First-principles data

crystal, space group, case, theory, remark, result
"one Na atom on free-standing monolayer 1H-MoS2 with one S vacancy in the top face, under 2% biaxial tensile strain", -, "relaxed adsorption geometry, approach from above", r2SCAN+rVV10, -, Bader charge of Na 0.89 e; Hirshfeld moment of Na 0.01 μB; net spin moment 1 μB; shortest Na-Mo distance 3.29 Å
WC, P-6m2, Na(i) diffusion, DFT-r2SCAN, -, Bader charge of Na (in the lowest state) 0.65 e; magnetic moment of Na (in the lowest state) 0.0 μB; relaxation volume (in the lowest state) 13.6 Å³; shortest Na-C distance (in the lowest state) 1.90 Å; shortest Na-W distance (in the lowest state) 2.32 Å
excess Na atom in non-crystalline TaN, -, "inserted into the largest voids, then relaxed, average over sites", DFT-r2SCAN, a learned potential made the glass, Bader charge of Na (at the easiest hop's saddle) 0.80 e; Bader volume of Na (at the easiest hop's saddle) 6.6 Å³; magnetic moment of Na (at the easiest hop's saddle) 0.0 μB; distance from Na to its nearest atom (at the easiest hop's saddle) 2.09 Å
BN, F-43m, "interstitial Na at the intrinsic stacking fault on (111), charge state +1", DFT-r2SCAN, -, Bader charge of Na (on the lowest site in the fault) 0.76 e; distance from Na to its nearest atom (on the lowest site in the fault) 1.826 Å; Bader charge of Na (far from the fault) 0.75 e; distance from Na to its nearest atom (far from the fault) 1.785 Å